With r2SCAN meta-GGA, we obtain for LiGeBO4 in I-4 a n(Ge 4s) per atom summed over filled states of 0.6, a band center ε_4s − E_VBM of occupied Ge states of -7.50 eV, a n(Ge 4p) per atom summed over filled states of 1.0, a band center ε_4p − E_VBM of occupied Ge states of -4.22 eV, a n(B 2p) per atom summed over filled states of 1.0 and a band center ε_2p − E_VBM of occupied B states of -4.85 eV.
Calculations on tetragonal thorium rhodium silicide (ThRhSi3) in I4mm, No. 107 with r2SCAN meta-GGA yield a n(Si 3p) per atom summed over filled states of 2.6 and an occupied Si 3p band centre relative to E_F of -4.18 eV.
Calculations on Sb3O4Cl in P2/c with r2SCAN meta-GGA yield a mean Bader atomic volume of antimony of 20.0 Å3, a mean Bader atomic volume of oxygen of 14.6 Å3 and a mean Bader atomic volume of chlorine of 28.5 Å3.
With r2SCAN meta-GGA, we obtain for cubic Ti-Ni-Rh-Al compound TiNiRhAl in F-43m, No. 216 a n(Al 3p) per atom summed over filled states of 2.5 and a band center ε_3p − E_VBM of occupied Al states of -3.66 eV.